When a (11$\bar{2}$0)-oriented surface of CdCaF$_{4}$ (R$\bar{3}$m) (3.8 Å thick layer) is calculated with PBE+D4, the calculated lowest direct bandgap is 4.237 eV. When neutral Sc$_{\mathrm{Al}}$ in AlScN$_{2}$ (Pmn2$_{1}$) (32 atoms per supercell) is calculated with DFT-PBE, the mean outward displacement of first-shell atoms from the defect site is 0.142 Å and the greatest distance moved by any host atom is 0.198 Å. In experiments on bulk SnO2 (rutile, P42/mnm), the band gap is 3.7 eV (0 K). When a (0001)-oriented surface of SnO$_{2}$ (P3$_{1}$21) (8.3 Å thick layer) is calculated with HSE06@PBE, the calculated E$_{g}$ is 3.40 eV. We ran DFT-r2SCAN on a neutral Ag-on-Cu antisite in AgCu3O2 (R-3m) (24-atom cell) and found that its mean outward displacement of first-shell atoms from the defect site is 0.243 Å and its greatest distance moved by any host atom is 0.243 Å. When neutral V$_{\mathrm{Ge}}$ in GeSi$_{7}$ (Pm) (32 atoms per supercell) is calculated with DFT (LDA) (remark: doubtful), the M$_{tot}$ per cell is 0.260 Bohr magnetons and the max. atomic spin moment m$_{s}$ is 0.078 Bohr magnetons. We ran r²SCAN+rVV10 on a 2D slab of ZrHf$_{2}$Se$_{3}$Te$_{3}$ (Cm) (2-layer) and found that its calculated E$_{g}$ is 0.00 eV. We ran DFT-r2SCAN on Al$_{\mathrm{Sn}}$ (next to 2 S and 4 Se) in SnSSe (C2) (1-in-8 replacement) and found that its M$_{tot}$ per cell is 0.992 Bohr magnetons and its max. atomic spin moment m$_{s}$ is 0.146 Bohr magnetons. We ran DFT (LDA) on Si2P2O (Cmc21) and found that its conduction-band effective mass is 0.48 m_e. We ran DFT (LDA) on a 2D slab of PAsO$_{4}$ (Pnma) (2-layer) and found that its electron affinity is 4.83 eV. When a (010)-oriented surface of MoWSi$_{4}$ (Cmmm) (11.8 Å thick layer) is calculated with DFT-PBEsol, the E$_{vac}$ − E$_{F}$ is 4.45 eV. In experiments on Mg2Ca (P63/mmc), the formation enthalpy is -40.2 kJ/mol, or -0.139 eV/atom (Laves phase, 298 K, Sn solution calorimetry). We ran DFT-r2SCAN on hexagonal Laves phase Mg$_{2}$Ca and found that its E$_{form}$ is -0.13 eV/atom. We ran HSE03 on a 2D slab of InSbSeTe$_{2}$ (R3m) (2-layer) and found that its calculated E$_{g}$ is 0.35 eV.